DFT results

When Cs1 F4 Pd1 Rb1 (Pmmm, no. 47) is calculated with HSE06, the calculated minimum vertical gap between the valence and conduction bands is 3.98 eV and the calculated fundamental gap including spin–orbit effects is 3.94 eV.